Simulation summary

AgScSrTe3 in P21/m, #11 | GGA-PBEsol | volume: 28.4 Å3/atom
Sn2MgO3 in P3m1, #156 | PET-OMAD-S (machine-learned potential) | volume: 19.1 Å3/atom